crystal  symmetry  system  functional  result
cubic sodium tungstate  -  F replacing O  the study of a defect in HSE06 (with r²SCAN's lattice and size correction)  dopant donor level below the conduction-band bottom, by HSE06 2.54 eV; defect's acceptor level by HSE06, above the valence-band top 4.78 eV; defect's deepest level by HSE06, from the nearer band edge 2.54 eV
PdTe₃ (011̄1) surface  P3̄m1, No. 164  -  r²SCAN+rVV10  surface energy 0.49 J/m²
Bi₂PbNi (1 0 1) surface  Pnma, No. 62  no spin  GGA-PBEsol  surface energy 0.27 J/m²
Sc₆Tl₂Sb₃Se₆  P3̄1m, No. 162  -  r²SCAN  energy of formation -1.39 eV per atom